Computed values

Compound & Case & Method & Remark & d$_{min}$(Mo–Mo) [angstrom] & Longest Mo–Mo bond length [angstrom] & Molybdenum–chlorine bond distance to the adsorbate [angstrom] \\
\hline
clean Mo(110) surface & surface Mo atom (bonded to 10 Mo, and to Cl of the adsorbate; level with the adsorbate-free surface's top heavy atom; one of 9 alike) beside reacted SnCl4 (split into Sn (on Mo) and 4 × Cl (on Mo)), surface concentration Γ = 0.89 nm⁻² & r2SCAN+rVV10 & other products may be lower & 2.63 & 3.18 & 2.59 \\